Simulation summary

Task: estimate the rev-vdW-DF2 result for MoI4 adsorbed on Mo(321) (remark: this method missed its lab check on binding energies; some starts fell apart, so it may be short-lived).
Answer: harmonic Gibbs free energy of adsorption at 10 Pa and 200 °C -5.42 eV, harmonic Gibbs free energy of adsorption at 10 Pa and 300 °C -5.12 eV and harmonic Gibbs free energy of adsorption at 10 Pa and 400 °C -4.83 eV

Q: What does r²SCAN+rVV10//rev-vdW-DF2 give for SiCl3N(CH3)2 adsorbed on Si-terminated t-MoSi2(112) (remark: the same calculation in rev-vdW-DF2 missed its lab check on binding energies)?
A: The harmonic Gibbs free energy of adsorption at 10 Pa and 200 °C is 0.41 eV, the harmonic Gibbs free energy of adsorption at 10 Pa and 300 °C is 0.70 eV and the harmonic Gibbs free energy of adsorption at 10 Pa and 400 °C is 0.99 eV.

Task: estimate the r²SCAN+rVV10//rev-vdW-DF2 result for CH3CHNCH3* on Ru(10-11) (remark: the same calculation in rev-vdW-DF2 missed its lab check on binding energies).
Answer: harmonic Gibbs free energy of adsorption at 10 Pa and 200 °C -1.23 eV, harmonic Gibbs free energy of adsorption at 10 Pa and 300 °C -0.93 eV and harmonic Gibbs free energy of adsorption at 10 Pa and 400 °C -0.64 eV

Q: What does rev-vdW-DF2 give for CH3C(CH3)O adsorbed on Si/Ti-terminated C54-TiSi2(131) (axes a < b < c) (remark: this method missed its lab check on binding energies)?
A: The harmonic Gibbs free energy of adsorption at 10 Pa and 200 °C is -0.59 eV, the harmonic Gibbs free energy of adsorption at 10 Pa and 300 °C is -0.30 eV and the harmonic Gibbs free energy of adsorption at 10 Pa and 400 °C is -0.02 eV.